Computed values

Within r2SCAN+D3(BJ)-ATM, stannite Cu2HgSnS4 is found to have an E_f of -0.4 eV per atom.
Within PET-OMAD-S (machine-learned potential), NbP2 (niobium diphosphide) (C2/m, no. 12) is found to have an E_f of -0.8 eV per atom.
ordered In0.5Al0.25Ga0.25S (I-42m, no. 121) was studied in HSE06, where its E_f equals -0.7 eV per atom.
LaScGe2 (Amm2) was studied in TPSS, where its E_f equals -0.8 eV per atom.
Within PET-OMat-S (machine-learned potential), In4GaAs2Bi3 (R3m, no. 160) is found to have an E_f of 0.0 eV per atom.
TaGaP (P4/nmm, no. 129) was studied in HSE06, where its E_f equals -0.5 eV per atom.
Within r2SCAN, MgTaRuIr (F-43m, no. 216) is found to have an E_f of -0.6 eV per atom.
CuSiPS (R3m, no. 160) was studied in PET-OMAD-S (machine-learned potential), where its E_f equals -0.4 eV per atom.
Within SevenNet-l3i5 (machine-learned potential), Mg3HgO4 (P4/mmm) is found to have an E_f of -1.9 eV per atom.
TiRhCuAl (F-43m, no. 216) was studied in r2SCAN, where its E_f equals -0.7 eV per atom.
ordered In0.6Ga0.4As0.2Sb0.8 (R3m, no. 160) was studied in PET-OMAD-S (machine-learned potential), where its E_f equals -0.1 eV per atom.
PbInFeF6 (P3m1, no. 156) was studied in r2SCAN, where its E_f equals -2.4 eV per atom.
LiSrCuCl5F (P1, no. 1) was studied in PBEsol, where its E_f equals -1.6 eV per atom.
Within r2SCAN+rVV10, Hg4BeSe4Te (Imm2, no. 44) is found to have an E_f of -0.3 eV per atom.
K2BaMgP2 (P-4m2, no. 115) was studied in PET-MAD-S 1.6 (machine-learned potential), where its E_f equals -0.7 eV per atom.
Within PBEsol, SiRu2O6 (P-31m, no. 162) (remark: doubtful) is found to have an E_f of -1.5 eV per atom.